When the reaction Ru(C5H5)* + H2 → RuH* + CpH on amorphous SiO2 with 4.1 OH per nm², carrying the product of O-H* + RuCp2 → O-Ru(C5H5)* + CpH (1.45 nm² cell, gas at 10 Pa) is calculated with transition-state theory on r2SCAN+rVV10 (remark: not checked against measurements; one patch of a glass that a learned potential made; the precursor's own reaction is doubtful; the slab has a lower form), the Arrhenius activation energy of desorption of the gaseous product (250 °C) is 3.86 eV, the log10 of the prefactor of desorption of the gaseous product in s⁻¹ (250 °C) is 18.7 and the log10 of the rate constant of desorption of the gaseous product in s⁻¹ (250 °C) is -18.5.

When the reaction [C2H3O2]* + Hf(MeCp)2Me2 → Me* + [C2H3O2]Hf(MeCp)2Me (Hf(MeCp)2Me2 = dimethylbis(methylcyclopentadienyl)hafnium) at a full inhibitor layer of acetic acid (bound by AcOH + NH2* → C2H3O2* + NH3; 4.3 per nm²) on amorphous Si3N4 with 4.3 NH2 and 4.3 NH per nm² (1.16 nm² cell, gas at 10 Pa) is calculated with transition-state theory on r2SCAN+rVV10 (remark: not checked against measurements; its edge-sharing tetrahedra may be unusually reactive; one patch of a glass that a learned potential made; the slab has a lower form; with estimated vibrations), the Arrhenius activation energy of desorption of the gaseous product (250 °C) is 0.87 eV, the log10 of the prefactor of desorption of the gaseous product in s⁻¹ (250 °C) is 20.0 and the log10 of the rate constant of desorption of the gaseous product in s⁻¹ (250 °C) is 11.6.